Calculated properties

formula & case & theory & remark & result \\
\hline
melt-quenched amorphous Hf–Sc–O (22.7 at.% Hf, 12.8 at.% Sc and 64.5 at.% O) & - & r2SCAN+rVV10 & a learned potential made the glass & Cahill-Watson-Pohl minimum thermal conductivity at room temperature 0.95 W/m-K; Cahill minimum lattice thermal conductivity κ$_{min}$ at high temperature 1.1 W/m-K; v$_{L}$ 4.98 km/s; transverse sound velocity v$_{t}$ 2.62 km/s \\
melt-quenched amorphous SbTeS (atomic ratio Sb:Te:S = 7:43:50) & - & r2SCAN+rVV10 & a learned potential made the glass; this method failed its lab check; its conductivities tend to be low & 100 K thermal conductivity by the Allen-Feldman (AF) method 0.135 W/m-K; 150 K thermal conductivity by the Allen-Feldman (AF) method 0.142 W/m-K; 200 K thermal conductivity by the Allen-Feldman (AF) method 0.145 W/m-K; 250 K thermal conductivity by the Allen-Feldman (AF) method 0.146 W/m-K; 400 K thermal conductivity by the Allen-Feldman (AF) method 0.148 W/m-K; 500 K thermal conductivity by the Allen-Feldman (AF) method 0.149 W/m-K \\
melt-quenched amorphous SiO$_{2}$ & Hf at the Si position & HSE06 & this method missed its lab check; a learned potential made the glass; HSE06 spreads holes too much in silica & standard deviation over sites of the vertical charge transition level above the VBM, charge +1 to 0 0.39 eV; standard deviation over sites of the vertical charge transition level above the VBM, charge -1 to 0 0.65 eV \\
melt-quenched amorphous Hf–Al–La–O (30.5 at.% Hf, 1.7 at.% Al, 1.7 at.% La and 66.1 at.% O) & - & r2SCAN+rVV10 & a learned potential made the glass & constant-volume specific heat (harmonic approximation, 100 K) 0.118 J g⁻¹ K⁻¹; constant-volume specific heat (harmonic approximation, 150 K) 0.175 J g⁻¹ K⁻¹; constant-volume specific heat (harmonic approximation, 200 K) 0.220 J g⁻¹ K⁻¹; constant-volume specific heat (harmonic approximation, 250 K) 0.254 J g⁻¹ K⁻¹; constant-volume specific heat (harmonic approximation, 300 K) 0.278 J g⁻¹ K⁻¹; constant-volume specific heat (harmonic approximation, 400 K) 0.310 J g⁻¹ K⁻¹ \\